crystal, case, functional, calculated energy gap [eV]
Bi1 Sb1 Se2 Te1, "two-dimensional (2D) nanosheet, uniaxial ε = +1% along the shortest lattice translation", HSE06 hybrid DFT, 1.3